ωB97X-D3(BJ) gives gaseous In(OAc)3⁻ (doublet, anion of: tris(acetato)indium) a min. In-O distance (centre to ligand) of 2.180 Å, a maximum In–O distance (central atom to ligand) of 2.776 Å, a smallest angle subtended at indium by two bonded oxygen atoms of 52 degrees and a maximum O-In-O angle of 144 degrees.